{"compound": "α-quartz silicon(IV) oxide", "system": "F interstitial defect adjacent to an As atom occupying a Si lattice site, spin-1/2 center with charge +1 and roughly C1 symmetry", "method": "HSE06", "net spin on all the As atoms [electrons]": 0.00, "net spin on all the F atoms [electrons]": 0.54, "net spin on all the O atoms [electrons]": 0.47, "net spin on all the Si atoms [electrons]": 0.00}
{"compound": "gallium monoarsenide", "system": "H interstitial defect adjacent to a missing As atom, q = +1, S = 1/2, approximate Cs symmetry", "method": "DD-PBE0 on HSE06 geometries", "remark": "this charge is never the stable one", "net spin on all the As atoms [electrons]": 0.30, "net spin on all the Ga atoms [electrons]": 0.61, "net spin on all the H atoms [electrons]": 0.09}
{"compound": "4H-carborundum", "system": "O interstitial defect adjacent to an As atom occupying a Si lattice site, polytype: 4H, site: Si (k), charge: 0, electron spin: 1/2, defect point group: ~C1", "method": "HSE06", "remark": "this charge is never the stable one; probably depends on the cell's size", "net spin on all the As atoms [electrons]": 0.01, "net spin on all the C atoms [electrons]": 0.29, "net spin on all the O atoms [electrons]": 0.01, "net spin on all the Si atoms [electrons]": 0.69}